Calculated properties

Compound	Symmetry	System	Functional	Remark	Result
Au3Ag	C2/m	neutral Ag-site vacancy (V_Ag), 36-atom cell, Au-rich	r2SCAN	doubtful: it includes the strain energy of another functional's geometry	formation energy E_f 0.34 eV
Ge	R-3m	neutral Ge interstitial (Ge_i), under +2% of biaxial strain in the (111) plane, 32-atom cell, from the pure elements	LDA	doubtful: it includes the strain energy of another functional's geometry	formation energy E_f 2.54 eV
B8N7P	Pm	Si substituting for B (site 6 of 8), 6.25% Si	PBE	-	density of electronic states g(E) within roughly 0.4 eV on either side of the Fermi level 0.055 states/eV per atom
Ni4Al3Sn	Im-3m	-	LAK	-	density of electronic states g(E) within roughly 0.4 eV on either side of the Fermi level 0.380 states/eV per atom